{"formula": "freestanding (100)-oriented Hf0.5Zr0.5O2 thin film 6 cation layers thick, cut from the ferroelectric orthorhombic Pca2_1 phase", "case": "polarization along c, alternating Hf/Zr cation planes, biaxially strained by +3%, bare surfaces", "xc": "HSE06 on r²SCAN+rVV10 geometries", "remark": "not checked against measurements; it may have no barrier to the lower form; only metastable; the k-mesh can miss a band edge", "EA (positive polar face) [eV]": 2.72}